Simulation summary

r2SCAN+rVV10 predicts that the (101) surface of In2TeS2 (space group I41md) (ending in half a plane of Te over S and, on the other side, ending in half a plane of Te over In) has a surface energy γ̄ (mean of top and bottom surfaces) of 0.62 J m-2 and a mean direction-averaged surface stress (tensile positive) of -0.1 N/m. r2SCAN predicts that the B11 AuTi(001) surface (space group P4/nmm) (top layer Au, then Ti) has a vertical relaxation of surface gold (negative towards the centre of the slab) of 0.04 Å. r2SCAN+rVV10 gives a small hole polaron in C$_{32}$H$_{28}$F$_6$N$_8$O$_4$Zn (space group P-1) an E$_{ST}$ of 0.46 eV, a level energy relative to the VBM (E − E$_{VBM}$) of 1.06 eV and a distortion energy E$_{dist}$ of 0.60 eV. HSE06 gives a vacant silicon site in MgLi$_2$Si (space group P-43m) (remark: further charges may be stable) a charge-state transition level (2+/+) referenced to the VBM of 0.42 eV, a charge-state transition level (2+/+) under the CBM of 0.07 eV, a charge-state transition level (+/0) referenced to the VBM of 0.48 eV and a charge-state transition level (+/0) under the CBM of 0.02 eV. r2SCAN with HSE06 band edges predicts that a silicon-on-magnesium antisite in MgBa$_4$Si$_2$N$_6$ (space group Fddd) (remark: further charges may be stable) has a charge-state transition level (2+/+) referenced to the VBM of 1.66 eV, a charge-state transition level (2+/+) under the CBM of 0.90 eV, a charge-state transition level (+/0) referenced to the VBM of 1.71 eV and a charge-state transition level (+/0) under the CBM of 0.85 eV. r2SCAN predicts that the Pb$_2$K$_6$O$_5$(203) surface (space group P-1) (top layer Pb (out of PbO), then half a plane of K$_{12}$Pb$_2$O$_8$, O (out of PbO) and PbO) has a vertical relaxation of surface lead (negative towards the centre of the slab) of 0.31 Å. r2SCAN+rVV10 with HSE06 band edges gives Ni on Sc's site in ScSbSe3 (space group P21/m) (remark: further charges may be stable) a charge-state transition level (−/3−) referenced to the VBM of 0.78 eV and a charge-state transition level (−/3−) under the CBM of 0.35 eV. r2SCAN with HSE06 band edges gives hydrogen at an interstitial site in Be$_2$SrN$_2$ (space group I4/mcm) (at the defect's most favorable μ limit) a formation energy in the +1 charge state with the Fermi level at the valence band maximum of -0.56 eV and a formation energy in the -1 charge state with the Fermi level at the valence band maximum of 3.87 eV. r2SCAN+U predicts that the CaCoC$_2$O$_6$(10-14) surface (space group R-3) (top layer O, then O and C) has an E$_{surf}$ of 0.5 J m-2. r2SCAN with HSE06 band edges gives interstitial oxygen in Bi$_2$Ba$_2$O$_7$ (space group Imma) (chemical potential limit: equilibrium with host decomposition phases) a formation energy in the +2 charge state with the Fermi level at the valence band maximum of -0.44 eV, a formation energy in the +1 charge state with the Fermi level at the valence band maximum of -0.26 eV and a formation energy in the 0 charge state with the Fermi level at the valence band maximum of 0.67 eV. r2SCAN+rVV10 with HSE06 band edges gives a substitutional dysprosium impurity at the arsenic site in diarsenic triselenide (space group C2/m) (most favourable growth environment for this defect, position 4i, (x, y, z) = (0.3, 0, 0.86)) a defect formation energy E^f for a mid-gap Fermi level of 0.51 eV. r2SCAN gives the Lu$_2$O$_4$(11-1) surface (space group C2/m) (top layer O, then O and Lu) an E$_{surf}$ of 1.1 J m-2.